Simulation summary

Q: What does PBEsol ΔSCF on r2SCAN+rVV10 geometries give for a surface Ir atom (bonded to 9 Ir, and to Cl of the adsorbate; 0.1 Å above the adsorbate-free surface's top heavy atom; one of 3 alike) beside intact adsorbed SiCl4 on adsorbate-free Ir(111) (coverage 0.98 per nm²) (remark: its lab check passed, but had no case like this; at best metastable, as a reacted form is lower)?
A: The Ir 4f7/2 binding energy (referenced to the Fermi level, calibrated to one measured line) is 60.62 eV and the XPS chemical shift of Ir 4f7/2 from the substrate component is -0.19 eV.